Computed values

Formula, Space group, System, expt., Functional, Energy of formation [eV/atom]
SmMo2SiC, "Cmcm, #63", -, -, PBE, -0.41
Na2ZnS2, "Ibam, #72", -, -, r²SCANh, -1.20
Cd3O(OH)4, "P-3m1, #164", -, -, r²SCAN+D3, -1.18
Bi2I3Cl3, "Fdd2, #43", -, -, LDA, -0.77
ScPd4AuGe, "P4/mmm, #123", -, -, r2SCAN, -0.71
Ca3Pt4Ge4, I-43m, no spin, -, r2SCAN, -0.83
Li2CoCl4, Cmmm, -, -, r²SCAN+U+rVV10, -1.64
Cs5CuAs2, "R-3m, #166", -, -, r²SCAN+rVV10, -0.47
Cs2AgFeCl6, "Cm, #8", -, -, r²SCAN+U+rVV10, -1.51
RaCa5Bi4, "P-3m1, #164", -, -, r²SCAN+rVV10, -1.06
K3MoF6, "Fm-3m, #225", -, -, PBE, -2.59
PbPtBr6, "R-3, #148", -, -, r²SCAN+rVV10, -0.56
Zr5B4Cl, P-3m1, -, -, PBE, -0.86
AgBaSmSe3, "Cmcm, #63", -, -, PBE, -1.57
NaLiF2, P-3m1, -, -, r2SCAN, -3.00
TiMnPd2, "P4/mmm, #123", -, -, r2SCAN, -0.53
Sr3YCo2O8, Amm2, -, -, r2SCAN, -2.50
Pb2W5O15, P4/mbm, -, -, r2SCAN, -2.12
Fe3TiO6, P1, -, -, r²SCAN+U, -2.13
K2Be(CO3)2, C2/c, -, -, r²SCAN+rVV10, -2.04
CuPdF6, "C2, #5", -, -, r2SCAN, -1.60
Cs2O, "Pa-3, #205", -, Cs2O (R-3m): formation enthalpy = -1.19 eV/atom (298 K), PBE, -0.89
CsSnBSe3, P-1, -, -, r2SCAN, -0.64
layered LiFeO2, R-3m, -, "LiFeO2 (cubic, Fm-3m): formation enthalpy = -769 kJ/mol (298 K)", r²SCAN+U, -1.38
spinel Y2CdS4, "Fd-3m, #227", -, -, r2SCAN, -1.95
Ca2PdGe2, "C2/m, #12", -, -, r2SCAN, -0.80
Li2ZnAl2S5, "P21, #4", -, -, r²SCANh, -1.39
Cs2BiNpO6, "Fm-3m, #225", -, -, r2SCAN, -2.15
KCuNpS3, "Cmcm, #63", -, -, r2SCAN, -1.55
CaZn(CO3)2, "R-3, #148", -, -, HSE06, -1.93
Mn3W2Cl12, "Cm, #8", -, -, r²SCAN+U+rVV10, -1.34
Cs2NiCrCl6, "C2/m, #12", -, -, r²SCAN+U, -1.69